Calculated properties

| compound | space group | case | functional | Bader charge of As (mean over 4 atoms 2.4 Å from the defect's centre) [e] | Bader charge of Ga (mean over 12 atoms 4.0 Å from the defect's centre) [e] |
|---|---|---|---|---|---|
| zinc-blende GaAs | F-43m | Zn on Ga's site, charge -1 | r2SCAN | -0.68 | 0.66 |